Simulation summary

Formula	Case	Method	Remark	Result
amorphous SiO2 slab bearing 4.1 OH per square nanometer of surface	band of the umbrella of CH3 bonded to C (mixed with the wag of CH2 bonded to C and N; 4 modes per cell) at the reacting site before the step O-H* + O-Hf(NEtMe)3* → (O)2Hf(NEtMe)2* + HNEtMe (earlier: Hf(NEtMe)4 binds at O-H and loses NEtMe as HNEtMe), 1.5 nm² per periodic cell	r²SCAN+rVV10	not checked against measurements; one small patch, and a learned potential made the glass	IR band intensity per simulation cell (electric field along the surface normal) 17 km/mol
β-Si3N4(0001) (NH2: 6.0 nm⁻², NH: 6.0 nm⁻²)	band of the antisymmetric N-H stretch of hydrogen-bonded NH2 bonded to Hf and Si (one mode per cell) at the reacting site after the step N-H* + Hf(OMe)4 → N-Hf(OMe)3* + MeOH, 1.5 nm² per periodic cell	r²SCAN+rVV10	not checked against measurements; the product may have lower forms	IR band intensity per simulation cell (electric field along the surface normal) 17 km/mol
hydroxylated monoclinic HfO2(-111), with 2.3 terminal OH and 2.3 bridging OH per nm²	band of the antisymmetric deformation of CH3 bonded to C (2 modes per cell) at the reacting site after the step OH* + EtSH → SEt* + H2O, 1.3 nm² cell	PBEsol	not checked against measurements; the product may have lower forms; rough, from few k-points	IR intensity per cell summed over both in-plane directions 7.8 km/mol
clean (2 × 1) Si(001) surface	band of the antisymmetric B-H stretch of BH2 bonded to Ge (one mode per cell) at the reacting site after the step BH3(g) → BH2* + H* (at neighbouring atoms of two dimers in one row (bare Si and bare Ge)), 2.4 nm² per periodic cell	r²SCAN+rVV10	not checked against measurements; this method's intensities are noisy on Si and Ge, and weak ones by twofold or more; the product may have lower forms	IR band intensity per simulation cell (electric field along the surface normal) 3.5 km/mol
otherwise H-covered Ge(110)	band of the antisymmetric deformation of SiH3 bonded to Ge (2 modes per cell) at the reacting site before the step SiH3* → SiH* + H2(g) (at two bonded surface atoms (Ge-SiH3 and Ge-H)), 1.4 nm² cell	PBEsol	not checked against measurements	IR band intensity per simulation cell (electric field along the surface normal) 3.2 km/mol
hydroxylated monoclinic ZrO2(-111) slab carrying 4.5 bridging OH groups per square nanometer	band of the O-H stretch of OH bonded to two Zr (4 modes per cell) at the reacting site before the step O-H* + MoO2Cl2 → O-MoO2Cl* + HCl, 1.3 nm² per periodic cell	r²SCAN+rVV10	not checked against measurements	IR band intensity per simulation cell (electric field along the surface normal) 33 km/mol
AlN(10-10), with one NH2 on each top Al and one H on each top N	band of the symmetric N-H stretch of weakly hydrogen-bonded NH2 bonded to Al (2 modes per cell) at the reacting site before the step N-H* + SiMe3(NMe2) → N-SiMe3* + HNMe2, 0.9 nm² cell	r²SCAN+rVV10	not checked against measurements	IR band intensity per simulation cell (electric field along the surface normal) 0.4 km/mol
hydroxylated α-Al2O3(0001) slab bearing 15.3 bridging OH per square nanometer of surface	band of the O-H stretch of hydrogen-bonded OH bonded to two Al (one mode per cell) at the reacting site after the step O-H* + O-HfCl3* → (O)2HfCl2* + HCl (earlier: HfCl4 binds at O-H and loses Cl as HCl), 1.4 nm² per periodic cell	rev-vdW-DF2	not checked against measurements; the product may have lower forms	IR band intensity per simulation cell (electric field along the surface normal) 0.2 km/mol
hydroxylated MgO(111), with 13.1 bridging OH per nm²	band of the O-H stretch of weakly hydrogen-bonded OH bonded to three Mg and Mo (2 modes per cell) at the reacting site after the step O-H* + MoO2Cl2 → O-MoO2Cl* + HCl, 0.9 nm² per periodic cell	rev-vdW-DF2	not checked against measurements; the product may have lower forms	IR band intensity per simulation cell (electric field along the surface normal) 8.1 km/mol
clean (0001) surface of ruthenium	band of the in-plane vibration of H bonded to three Ru (the lower in wavenumber of 2 such; one mode per cell) at the reacting site before the step Et* + H* → C2H6 (earlier: C2H6 dissociates at a bond to H), 1.0 nm² per periodic cell	r²SCAN+rVV10	not checked against measurements	IR band intensity per simulation cell (electric field along the surface normal) 0.0 km/mol